With r2SCAN meta-GGA, we obtain for YIr2O6 (No. 162) a compression modulus of 165 GPa.
Calculations on Y5In2O2 (No. 74) with r2SCAN meta-GGA yield a compression modulus of 74 GPa.
With r2SCAN+rVV10, we obtain for Cu3GeSe4 (No. 121) a compression modulus of 76 GPa.
With r2SCAN+rVV10, we obtain for La3GaTe6 (No. 36) a compression modulus of 40 GPa.